First-principles data

Formula  Symmetry  Functional  net magnetic moment μ [μB/atom]
Be$_{8}$Ge$_{8}$P$_{15}$N  P1  DFT (r2SCAN)  0.0
WO$_{3}$  Pnma  hybrid DFT (HSE06)  0.0